Computed values

Calculations on As1 Li6 Sb1 [P4/mmm] with PET-OMat-S+D3(BJ) (machine-learned potential) yield a mixing enthalpy with respect to Fm-3m Li3Sb and Fm-3m Li3As of 12.68 meV/atom.